Within PBEsol, the band of the bend of NH bonded to Hf and N (mixed with the twist of NH2 bonded to Hf and N; the higher in wavenumber of 2 such; one mode per cell) at the reacting site after the step O-HfCl3* + N2H4 → O-HfCl2(NHNH2)* + HCl (earlier: HfCl4 binds at O-H and loses Cl as HCl) on α-cristobalite SiO$_{2}$(101) surface with 4.9 single silanol groups per nm² (computational cell 1.6 nm² in area) (remark: not checked against measurements; the product may have lower forms; rough, from few k-points) is found to have a sum of the two in-plane components of the infrared intensity per cell of 3.3 km/mol. The band of the bend of SiH bonded to three Si (8 modes per cell) on Si(100)-(2×1) surface made up of H–Si–Si–NH$_{2}$ dimers with all NH$_{2}$ groups on one side of the row (computational cell 1.2 nm² in area) was studied in r2SCAN+rVV10 (remark: not checked against measurements; this method's intensities are noisy on Si and Ge, and weak ones by twofold or more), where its out-of-plane IR intensity per cell equals 1.7 km/mol. Within rev-vdW-DF2, the band of the antisymmetric C-H stretch of CH3 bonded to Si (4 modes per cell) at the reacting site after the step N-H* + SiMe2(NMe2)2 → N-SiMe2(NMe2)* + HNMe2 on β-Si3N4(0001) with 6.0 NH2 and 6.0 NH per nm² (1.5 nm² cell) (remark: not checked against measurements; the product may have lower forms) is found to have an out-of-plane IR intensity per cell of 17 km/mol.